Computed values

When a Be substitutional on Al in ordered Ga0.75Al0.25Sb0.5As0.5 (space group P-4m2) (1 in 4) is calculated with PBEsol+D3(BJ), the calculated largest spacing between adjacent energy levels near the Fermi level is 0.477 eV and the calculated ε(lowest unoccupied) − ε(highest occupied) is 0.000 eV.
We ran BLYP on a (0001) surface slab of TaGe2 (tantalum digermanide) (about 9 Å thick, with W for the outermost Ta) (remark: doubtful: the average over energy may be far from the value at the Fermi level itself, and can even change the other way) and found that its electronic density of states near the Fermi level (within about 0.2 eV) is 0.619 states/eV per atom.
When a (100)-oriented Ni2Cu5 surface (space group C2/m) (4.0 Å film) is calculated with MACE-MPA-0 (machine-learned potential), the surface energy σ is 1.80 J/m².
We ran HSE06@PBE on a (100) slab of AlTaO4 (aluminum tantalate) (space group C2/m) (11.6 Å film) and found that its valence band maximum below the vacuum level is 8.83 eV.
When ilmenite potassium metaantimonate is calculated with GGA-PBEsol, the formation energy per atom is -1.73 eV per atom.
When a neutral Si-site vacancy (site 4 of 5) in ordered Si0.5Ge0.5 (space group Cm) (30-atom cell, Ge-rich) is calculated with GGA-PBE, the E_f is 2.69 eV.
We ran GGA-PBE on B1 lithium bromide and found that its hole effective mass (harmonic mean over directions) is 1.103 mₑ, its isotropic shear modulus μ (Hill approximation) is 16.08 GPa, its VRH-averaged elastic modulus E is 40.11 GPa, its elastic stiffness constant C11 is 42.90 GPa, its elastic stiffness constant C12 is 18.18 GPa and its elastic stiffness constant C44 is 19.18 GPa. In the lab, it shows a shear modulus of 15.02 GPa (NaCl structure, polycrystal, 298 K, Voigt-Reuss-Hill average of single-crystal constants, from single-crystal elastic constants), a Young's modulus of 37.67 GPa (NaCl structure, polycrystal, 298 K, Voigt-Reuss-Hill average of single-crystal constants, from single-crystal elastic constants), a C11 of 39.29 GPa (B1, single crystal, 298 K, adiabatic), a C12 of 18.9 GPa (300 K) and a C44 of 18.85 GPa (NaCl type, single crystal, 300 K, adiabatic).
When a neutral Li vacancy (next to 4 Fe and 5 P) in Li4MoFe3P4 (space group Amm2) (24-atom cell) is calculated with GGA-PBE, the electronic density of states near the Fermi level (within about 0.4 eV) is 0.537 states/eV per atom, the spin polarization near EF is -32.08 %, the total spin magnetic moment of the cell is 6.33 μB and the maximum spin magnetic moment on a single atom is 1.457 μB.
When a neutral Ga-on-As antisite defect (site 1 of 5) in ordered Ga0.6Al0.4As (space group R3m) (40-atom cell) is calculated with GGA-PBEsol, the calculated ε(lowest unoccupied) − ε(highest occupied) is 0.000 eV.
When a neutral Si vacancy in willemite-II Si3N4 (space group I-43d) (28-atom cell) is calculated with r²SCAN, the total spin magnetic moment of the cell is 4 μB and the maximum spin magnetic moment on a single atom is 0.510 μB.
When a neutral Li-site vacancy (2-fold site) in LiH2OBr (space group Cmcm) (40-atom cell) is calculated with GGA-PBEsol (remark: doubtful: the moment doesn't fit the electron count, so bands are partly filled on this k-mesh), the total spin magnetic moment of the cell is 0.873 μB and the maximum spin magnetic moment on a single atom is 0.093 μB.
When the (11-20) surface of WC-type MoN (space group P-6m2) (8.5 Å film) is calculated with GGA-PBEsol, the surface energy σ is 2.25 J/m².
When a (110) slab of AlN (aluminum nitride) (space group F-43m) (18.5 Å film) is calculated with LDA, the valence band maximum below the vacuum level is 5.90 eV. Experiment gives AlN (P63mc) an ionisation energy of 9.5 eV (air-exposed epitaxial film, unchanged after sputter and anneal, synchrotron ARUPS).
When a (110)-oriented antifluorite magnesium stannide surface (9.5 Å film) is calculated with PBE+D3(BJ), the valence band maximum below the vacuum level is 3.63 eV.
We ran optB88-vdW on a neutral Al-on-In antisite defect (site 1 of 3) in ordered In0.5Al0.5Se (space group Cm) (36-atom cell, from the pure elements) (remark: doubtful: it includes the strain energy of another functional's geometry) and found that its E_f is -0.78 eV.
When Se substituting for P in zinc-blende BP (space group F-43m) (1 in 27) is calculated with LDA (remark: doubtful: it includes the strain energy of another functional's geometry), the energy of substitution is 2.31 eV.
We ran PET-OMat-S (machine-learned potential) on a (001)-oriented Ni3Sn4 surface (space group C2/m) (15.3 Å film) and found that its surface energy σ is 0.85 J/m².
When ReMoP2As2 (space group P1) is calculated with GGA-PBEsol, the a-axis lattice constant is 3.106 Å, the cell parameter along the b axis is 5.231 Å, the c-axis length is 5.910 Å, the crystallographic density Dx is 8.858 g/cc, the mean distance to the closest neighbouring atom is 2.355 Å and the Re–neighbour distance averaged over the 7 closest atoms is 2.512 Å.
We ran GGA-PBE on Al3PSb2 (space group Cm) and found that its mean atomic volume is 26.7 Å3/atom.
When a (110)-oriented zinc-blende gallium nitride surface (9.5 Å film) is calculated with r²SCAN (remark: doubtful: it includes the strain energy of another functional's geometry), the surface energy σ is 2.16 J/m².
We ran r²SCAN+D3(BJ)-ATM on a two-dimensional crystal of WSe2 (tungsten diselenide) and found that its valence band maximum below the vacuum level is 5.31 eV.
When a neutral Nb vacancy (6-fold site) in Ta3Nb2VN6 (space group P3) (36-atom cell, from the pure elements) is calculated with GGA-PBE, the E_f is 4.34 eV.
When an As substitutional on Si (next to 4 Pd, 2 Pt and 2 Si) in PtPdSi2 (space group Pmc2_1) (under +2.4% of biaxial strain in the (010) plane (on the ordered crystal's own axes), 6.25% As) is calculated with GGA-PBEsol, the electronic density of states near the Fermi level (within about 0.4 eV) is 0.280 states/eV per atom.
We ran SevenNet-0 (machine-learned potential) on a neutral O-site vacancy in h-BN-type magnesium oxide (32-atom cell, O-rich) and found that its E_f is 6.33 eV.
When a neutral Ta-site vacancy in TaWSe4 (space group P-3m1) (36-atom cell) is calculated with rev-vdW-DF2, the electronic density of states near the Fermi level (within about 0.4 eV) is 0.361 states/eV per atom.
When a (100) slab of HfSiSe (hafnium silicon selenide) (space group P4/nmm) (3.6 Å film) is calculated with GGA-PBEsol, the CBM depth below vacuum is 4.83 eV.
When AgCuF4 (space group P2_1/c) is calculated with PBE+D2, the calculated band gap is 0.00 eV.
We ran BLYP on the (11-20) surface of Ga3PAsSb (space group P3m1) (6.1 Å film) and found that its CBM depth below vacuum is 4.25 eV.
We ran PET-OMAD-S (machine-learned potential) on a (11-20)-oriented ScAlSb2 surface (space group R3m) (4.5 Å film) (remark: doubtful: the cells may differ in a second way, such as a distortion that only some of them made, so their differences needn't come from the stated change) and found that its surface energy σ is 0.40 J/m².
We ran GGA-PBEsol on a (010) surface slab of AuSe (gold monoselenide) (about 8 Å thick, with Cu for the outermost Au) and found that its E_vac − EF is 4.73 eV.
We ran LDA on a (11-20)-oriented Cd3SeTe2 surface (space group P3m1) (4.5 Å film) and found that its valence band maximum below the vacuum level is 5.59 eV.
We ran RPBE+D3 on GaBAl6N8 (space group Cm) (remark: doubtful: it includes the strain energy of another functional's geometry) and found that its mixing energy relative to GaAl3N4 and BAl3N4 in the Cm structure is 11.95 meV atom⁻¹.